Formula  Functional  Remark  0 K thermochemical threshold energy [eV]
the gas-phase dissociative ionization e⁻ + GaMe2(GeH3) → GaMe(GeH3)⁺ + CH3 + 2 e⁻  CCSD(T)//ωB97X-D3(BJ)  not checked against measurements  9.23
the gas-phase ion-pair formation e⁻ + GeH2Ph → GeH2⁻ + Ph⁺ + e⁻  ωB97M-V//ωB97X-D3(BJ)  not checked against measurements  9.65
gas-phase dissociative ionization e⁻ + InCl3(PMe3) → InCl2(PMe3)⁺ + Cl + 2 e⁻  B2GP-PLYP-D3(BJ)//ωB97X-D3(BJ)  not checked against measurements  10.33
gas-phase reaction e + OsOF3 → OsOF2 + F⁺ + 2e  B2GP-PLYP-D3(BJ)//ωB97X-D3(BJ)  not checked against measurements  20.87
the gas-phase dissociative electron attachment e⁻ + MoSF3 → MoSF2⁻ + F  ωB97M-V//ωB97X-D3(BJ)  not checked against measurements  2.36
gas-phase ion-pair dissociation e⁻ + TaCl2Br → TaCl2⁺ + Br⁻ + e⁻  r²SCAN-D4//ωB97X-D3(BJ)  not checked against measurements; a ground state's spin is unsure  8.52
gas-phase dissociative ionization e⁻ + P(tBu)Cl2 → PCl2 + tBu⁺ + 2 e⁻  B2GP-PLYP-D3(BJ)//ωB97X-D3(BJ)  not checked against measurements  9.44
the gas-phase dissociative ionization e⁻ + NbF5(AsH3) → NbF4(AsH3) + F⁺ + 2 e⁻  PBE0-D3(BJ)//ωB97X-D3(BJ)  not checked against measurements  22.62